Simulation summary

antiperovskite Ca3SnO, hole trapped by its own lattice distortion by DFT (r2SCAN) (remark: no self-trapped carrier was found) => trapping energy 0.00 eV
BaZnGaF7 (space group P2_1/c), electron trapped by its own lattice distortion by DFT (r2SCAN) => trapping energy 0.76 eV, level below conduction band 3.56 eV, distortion energy 2.80 eV
Sr2Al2O5 (space group Ima2), hole trapped by its own lattice distortion by DFT (r2SCAN) => trapping energy 0.48 eV, level above valence band 1.66 eV, distortion energy 1.18 eV
BaZnPF (space group P4/nmm), hole trapped by its own lattice distortion by DFT (r2SCAN) (remark: no self-trapped carrier was found) => trapping energy 0.00 eV
Ag2TeO3 (space group P2_1/c), electron trapped by its own lattice distortion by DFT (r2SCAN) (remark: the carrier may be free) => trapping energy 0.23 eV, level below conduction band 1.14 eV, distortion energy 0.91 eV, hopping barrier 0.21 eV
Cu2CdGeSe2S2 (space group C2), self-trapped hole by DFT (r2SCAN) (remark: no self-trapped carrier was found) => trapping energy 0.00 eV
CsOH (space group Pnma), hole trapped by its own lattice distortion by DFT (r2SCAN) => trapping energy 1.10 eV, level above valence band 3.11 eV, distortion energy 2.01 eV, hopping barrier 0.16 eV
Ba3ZnON2 (space group P4/mmm), electron trapped by its own lattice distortion by DFT (r2SCAN) (remark: no self-trapped carrier was found) => trapping energy 0.00 eV